Calculated properties

## reaction Mo(PhEt)2(g) → Mo(s) + 3/2 cyclo[C(CHCH2)CHCHCHCHCH](g) + 2 C2H4(g), PhEt: ethylbenzene
optB88-vdW//rev-vdW-DF2 results
remark: this method missed its lab check, putting depositions too far uphill
reaction energy without zero-point or thermal corrections: 1.54 eV
ΔrG at 200 °C, pi = 1 bar for every gas: -0.84 eV
ΔrG at 300 °C, pi = 1 bar for every gas: -1.30 eV
ΔrG at 400 °C, pi = 1 bar for every gas: -1.76 eV

## reaction RuCl2(CO)3(g) + H2O(g) → Ru(s) + 3 CO(g) + 1/2 O2(g) + 2 HCl(g)
r2SCAN+rVV10//rev-vdW-DF2 results
remark: this method missed its lab check, putting depositions too far uphill
reaction energy without zero-point or thermal corrections: 4.92 eV
ΔrG at 200 °C, pi = 1 bar for every gas: 2.32 eV
ΔrG at 300 °C, pi = 1 bar for every gas: 1.85 eV
ΔrG at 400 °C, pi = 1 bar for every gas: 1.39 eV

## the reaction Rh(Me-amd)(CO)2(g) → Rh(s) + CH3NC(CH3)NCH2(g) + 2 CO(g) + 1/2 H2(g), Me-amd: N,N'-dimethylacetamidinate
optB88-vdW//rev-vdW-DF2 results
remark: this method missed its lab check, putting depositions too far uphill
reaction energy without zero-point or thermal corrections: 2.44 eV
ΔrG at 200 °C, pi = 1 bar for every gas: 0.52 eV
ΔrG at 300 °C, pi = 1 bar for every gas: 0.17 eV
ΔrG at 400 °C, pi = 1 bar for every gas: -0.17 eV